additional molybdenum atom in the amorphous Nb2O5 matrix, E_F = (E_VBM + E_CBM)/2 | HSE06 on r2SCAN geometries (remark: not checked against measurements; a learned potential made the glass) | lowest-energy charge state: 6 e
interstitial Tl atom in amorphous hydrogenated silicon carbonitride, a-SiCN:H, containing 39 at.% H, E_F = (E_VBM + E_CBM)/2 | PBEsol on r2SCAN geometries (remark: not checked against measurements; the glass is a bond-switching model) | lowest-energy charge state: 1 e
CSi (P63mc), In_Si at a 30° Si-core Shockley partial on the (0001) basal plane, 4H polytype, Burgers vector 1/3⟨1-100⟩, line along ⟨11-20⟩, glide plane (0001), core structure: glide set, with its core atoms paired along the line, one defect per 12.3 Å of line | HSE06 on r2SCAN geometries (remark: not checked against measurements) | equilibrium charge state q at the dislocation core for E_F = E_VBM + E_g/2: -1 e | stable q (bulk site, E_F − E_V = E_g/2): -1 e | charge transition level ε(+1/-1) at the dislocation core, relative to the bulk VBM: 1.25 eV | (0/-1) transition level above the bulk valence band maximum for the defect in bulk material: 0.37 eV
Si (Fd-3m), interstitial C at the Lomer edge dislocation, Burgers vector 1/2⟨110⟩, line along ⟨110⟩, glide plane (001), core structure: 5/7 ring, one defect per 15.4 Å of line | HSE06 on r2SCAN geometries (remark: not checked against measurements; the crystal between the cell's cores is strongly sheared) | equilibrium charge state q at the dislocation core for E_F = E_VBM + E_g/2: 0.00 e | stable q (bulk site, E_F − E_V = E_g/2): 0.00 e | (+1/0) transition level above the bulk valence band maximum for the defect in bulk material: 0.32 eV | (0/-1) transition level above the bulk valence band maximum for the defect in bulk material: 1.02 eV
interstitial Ru atom in organosilicate glass (SiCOH) with 25% CH2 bridges, E_F = (E_VBM + E_CBM)/2 | PBEsol on r2SCAN geometries (remark: not checked against measurements; the glass is a bond-switching model; this method may prefer other sites) | lowest-energy charge state: 0.00 e
an extra Zn atom in amorphous SiO2 of low density, Fermi level at mid-gap | r2SCAN meta-GGA (remark: not checked against measurements; the glass is a bond-switching model; no lower charge was tried) | lowest-energy charge state: 0.00 e
additional zinc atom in the amorphous LaAlO3 matrix, E_F = (E_VBM + E_CBM)/2 | DD-PBE0 on r2SCAN geometries (remark: not checked against measurements; a learned potential made the glass) | lowest-energy charge state: 2 e
GaN (P63mc), substitutional Mg on the Ga site at a mixed-type threading dislocation with b = a + c, 1/3⟨11-23⟩(1-100) slip system, dislocation line along [0001], lowest-energy core configuration found, 1 defect per 10.4 Å of dislocation length | HSE06 on r2SCAN geometries (remark: not checked against measurements) | equilibrium charge state q at the dislocation core for E_F = E_VBM + E_g/2: -1 e | stable q (bulk site, E_F − E_V = E_g/2): -1 e | charge transition level ε(+1/-1) at the dislocation core, relative to the bulk VBM: 1.39 eV | (0/-1) transition level above the bulk valence band maximum for the defect in bulk material: 0.11 eV